crystal; case; theory; result
gaseous C3H9BF3P (SMILES C[P+](C)(C)[B-](F)(F)F); from the crystal with space group P21/m, 2 formula units per primitive cell; rev-vdW-DF2; "molecular dipole moment 7.15 D; harmonic frequency of the softest vibrational mode 33 1/cm; average B–F bond length 1.395 angstrom; average B–P bond length 2.054 angstrom"
gaseous Pr(C5H4SiMe3)3 (C5H4SiMe3 has SMILES C[Si](C)(C)c1cc[cH-]c1); from the crystal with space group Pbca, 8 formula units per primitive cell; rev-vdW-DF2; "molecular dipole moment 1.23 D; average Pr–C bond length 2.806 angstrom"